First-principles data

According to rev-vdW-DF2 on r2SCAN+rVV10 geometries, the reaction Si-O + CH3OH → Si-OCH3 + H-O of one molecule with one Si-O bond in P-doped silica glass (PSG, atomic P/Si = 1/8, Si32P4O74 supercell) (bond with min. ETS among those tested) (remark: barely checked against measurements; the glass is a bond-switching model; probably about 0.2 eV too low, to judge by coupled cluster on molecules) has an activation energy relative to the molecule's lowest-energy state next to the bond of 0.64 eV.

At the HSE06-D3(BJ)//r2SCAN+rVV10 level, the ligand transfer F* + HCOOH → HCOO* + HF, which hands HCOO to a top Si atom (originally bonded to 3 O and 1 F) on α-cristobalite SiO2(101) with 4.9 F atoms per nm² (1.63 nm² slab cell) (remark: r2SCAN+rVV10 missed its lab check on barriers) shows an intrinsic barrier from the adsorbed state of 0.87 eV, a transition-state energy relative to the separated reactants of 0.47 eV, a backward barrier from the adsorbed product state of 0.37 eV and an effective activation energy Ea,eff (largest uphill climb from any state to a later one, desorption included) of 0.91 eV.